Relaxed structures from a DFT study of the aqueous cleavage of the B-O bond of BF2-OSi(OH)3 (a cluster model of borosilicate glass) by HF; 3 further explicit waters

They can include metastable forms and fragments. Learned potentials proposed many of the starting structures.

The products' complex (1 B, 3 F, 10 H, 7 O and 1 Si atoms, singlet), relaxed in B3LYP-D4 in a continuum of water:
22
pbc="F F F"
O 0.553 -1.569 -0.634
Si -1.007 -1.686 -0.18
O -1.863 -2.84 -0.955
O -1.078 -1.995 1.412
O -1.682 -0.241 -0.616
B 0.633 1.749 -2.247
F -0.336 1.925 -3.23
F 1.591 2.756 -2.269
F 1.256 0.485 -2.414
O -0.05 1.793 -0.908
O 1.468 1.582 1.093
O 0.405 -0.244 2.875
H 0.815 -0.947 -1.339
H -1.78 -3.764 -0.677
H -0.547 -1.405 2.004
H -2.635 -0.093 -0.511
H -0.756 1.085 -0.798
H 0.592 1.709 -0.085
H 1.103 0.919 1.731
H 2.332 1.232 0.825
H 1.114 -0.675 3.38
H -0.127 0.222 3.541
